When a pair made of an O atom occupying a N lattice site and a P atom occupying a Si lattice site in β-silicon nitride (P63/m) (charge +1, spin 1/2, on the N site with 3 Si at a mean 1.73 Å, about Cs symmetry, nucleus: Si with 4 N at 1.72 to 1.78 Å, 3.07 Å from the atom with the most spin, mean of 2 alike) is calculated with r²SCAN on HSE06 geometries (remark: this charge is never the stable one; the isotropic part lacks core polarization), the ²⁹Si Fermi contact term is -6.52 MHz and the anisotropic ²⁹Si hyperfine constant b (A∥ = a + 2b) is -1.15 MHz. We ran HSE06 on a vacancy on the N sublattice in Si2N2O (disilicon dinitride oxide) (Cmc21) (charge +2, spin 1/2, about C1 symmetry, nucleus: Si with 1 O at 1.67 Å and 3 N at 1.71 to 1.72 Å, 5.17 Å from the atom with the most spin) (remark: this charge is never the stable one; the isotropic part lacks core polarization) and found that its ²⁹Si Fermi contact term is -9.85 MHz and its anisotropic ²⁹Si hyperfine constant b (A∥ = a + 2b) is -1.24 MHz. We ran DD-PBE0 on HSE06 geometries on a pair made of a substitutional Sn atom and a substitutional Zn atom in diamond cubic silicon (Fd-3m) (charge -1, spin 1/2, about C3v symmetry, nucleus: Si with 4 Si at 2.35 to 2.36 Å, 5.99 Å from the atom with the most spin, mean of 3 alike) (remark: the isotropic part lacks core polarization) and found that its ²⁹Si Fermi contact term is -8.09 MHz and its anisotropic ²⁹Si hyperfine constant b (A∥ = a + 2b) is -1.74 MHz. When a pair made of a F atom occupying an O lattice site and a F atom occupying an O lattice site in low quartz (silica) (charge -1, spin 1/2, about C1 symmetry, nucleus: Si with 1 F at 1.65 Å, 2 O at 1.70 Å and 1 Si at 2.35 Å, part of the defect and with the most spin) is calculated with PBEsol on HSE06 geometries (remark: this charge is never the stable one; the isotropic part lacks core polarization), the ²⁹Si Fermi contact term is -542 MHz and the anisotropic ²⁹Si hyperfine constant b (A∥ = a + 2b) is -37.5 MHz. When an oxygen divacancy in HfSiO4 (hafnium silicate) (I41/amd) (charge -1, spin 1/2, about C1 symmetry, nucleus: Si with 3 O at 1.69 to 1.70 Å, 3.02 Å from the atom with the most spin) is calculated with r²SCAN on HSE06 geometries (remark: this charge is never the stable one; the isotropic part lacks core polarization), the ²⁹Si Fermi contact term is 76.8 MHz and the anisotropic ²⁹Si hyperfine constant b (A∥ = a + 2b) is -5.99 MHz. When interstitial W in 4H-SiC (P63mc) (4H polytype, charge +1, spin 1/2, about C3v symmetry, nucleus: Si with 4 C at 1.83 to 1.88 Å, 3.99 Å from the atom with the most spin, mean of 3 alike) is calculated with HSE06 (remark: the isotropic part lacks core polarization), the ²⁹Si Fermi contact term is 4.02 MHz and the anisotropic ²⁹Si hyperfine constant b (A∥ = a + 2b) is -0.44 MHz. When interstitial C in zinc-blende SiGe (F-43m) (an ordered alloy, charge +1, spin 1/2, about C2v symmetry, nucleus: Si with 4 Ge at 2.39 to 2.40 Å, 9.17 Å from the atom with the most spin, mean of 4 alike) is calculated with r²SCAN on HSE06 geometries (remark: sensitive to the k-mesh; the isotropic part lacks core polarization), the ²⁹Si Fermi contact term is -4.81 MHz and the anisotropic ²⁹Si hyperfine constant b (A∥ = a + 2b) is -0.39 MHz.